Simulation summary

LAK ΔSCF on r²SCAN geometries gives a Ga atom (neighbours O at 1.76, 1.84, 1.86 and 1.89 Å; nearest metal Ga at 2.81 Å) in amorphous InGaZnO4 of low density (4.75 g/cm³) (defect-free, quenched sample 5) (remark: not checked against measurements; a learned potential made the glass) a Ga 2p chemical shift in binding energy, referenced to the average of all Ga sites in the defect-free film of -0.27 eV.